Computed values

- H_i near a-SiO$_{2}$ on β-Ga$_{2}$O$_{3}$($\bar{2}$01), 5.2 Å into the β-Ga2O3 from interface 1, bonded to 1 O at charge +1, bonded to 1 Ga at charge -1: HISS (remark: one site in one model; its depth differs with its charge; the same calculation in HSE06 missed its lab check) (+1/-1) charge transition level above the VBM of β-Ga$_{2}$O$_{3}$ 4.76 eV
- (V_O + N) near the interface of β-Ga$_{2}$O$_{3}$($\bar{2}$01) with overlying amorphous Al$_{2}$O$_{3}$, 0.7 angstroms inside the Al$_{2}$O$_{3}$ (amorphous) from interface 2: HSE06 (remark: one site in one model; this method missed its lab check) (+1/0) charge transition level above the VBM of β-Ga$_{2}$O$_{3}$ 2.06 eV, (0/-1) charge transition level above the VBM of β-Ga$_{2}$O$_{3}$ 2.31 eV